Calculated properties

TiN (Fm-3m), A step (close-packed, with a square microfacet) on the N-ended (111) surface, unreconstructed, one layer high, from the vicinal (112) surface with terraces 6.9 Å wide, second lowest-energy edge termination in PBEsol at midway chemical potentials, whose least coordinated atom is Ti with 3 neighbours, with 1.3 fewer N atoms per period than the crystal and its terraces would have
functional: PBEsol
remark: such dipoles came out smaller than the few measured ones
step dipole moment per repeat unit (positive when it reduces the work function): 1.810 D

Cu (Fm-3m), A-type step on the (111) surface, unreconstructed, monatomic step, from vicinal (223), terrace width 10.2 Å
functional: LDA on rescaled PBEsol geometries
remark: such dipoles came out smaller than the few measured ones
step dipole moment per repeat unit (positive when it reduces the work function): 0.122 D

Mo (Im-3m), step running along the [1-10] direction on the (110) facet, unreconstructed, monatomic step, from vicinal (7 7 -2), terrace width 10.9 Å
functional: r2SCAN+rVV10 on rescaled PBEsol geometries
remark: such dipoles came out smaller than the few measured ones
step dipole moment per repeat unit (positive when it reduces the work function): 0.385 D

Ru (P63/mmc), step along [0001] on the (10-10) surface, unreconstructed, terrace ending in a close pair of planes, one layer high, from the vicinal (2-1-10) surface with terraces 4.0 Å wide, second lowest-energy edge termination in PBEsol, whose least coordinated atom is Ru with 5 neighbours
functional: RPBE on rescaled PBEsol geometries
remark: such dipoles came out smaller than the few measured ones
step dipole moment per repeat unit (positive when it reduces the work function): 0.332 D